Calculations on Au3 Br3 O1 Rb8 (R-3m) with r2SCAN+rVV10 yield a formation enthalpy of -1.06 eV per atom.
With r2SCAN meta-GGA, we obtain for Au1 Pt2 Ti2 (P4/mbm) a formation enthalpy of -0.82 eV per atom.
Calculations on Au4 Ba1 Pt2 (I4/mmm) with r2SCAN meta-GGA yield a formation enthalpy of -0.37 eV per atom.
Calculations on Np3 O10 U2 (P-1) with r2SCAN+U yield a formation enthalpy of -3.68 eV per atom.
With r2SCAN+rVV10, we obtain for C6H9ClN4O5 (P-1) a formation enthalpy of -0.19 eV per atom.
With r2SCAN+rVV10, we obtain for Ba2 In1 Sb1 Te5 (Pnma) a formation enthalpy of -1.13 eV per atom.
Calculations on Ba3 Co4 O12 Sr1 (Pm) with r2SCAN+U yield a formation enthalpy of -1.95 eV per atom.
Calculations on Au2 Ge2 Sr1 (P4/nmm) with r2SCAN meta-GGA yield a formation enthalpy of -0.51 eV per atom.
Calculations on Y2RuIr (Fm-3m) with r2SCAN meta-GGA yield a formation enthalpy of -0.61 eV per atom.
With r2SCAN meta-GGA, we obtain for Ga2 Ni1 Pd6 (Fmmm) a formation enthalpy of -0.42 eV per atom.
Calculations on Mg3CrRh4 (P4/mmm) with r2SCAN meta-GGA yield a formation enthalpy of -0.41 eV per atom.
With r2SCAN meta-GGA, we obtain for SrMg2Au2Sn2 (R-3m) a formation enthalpy of -0.56 eV per atom.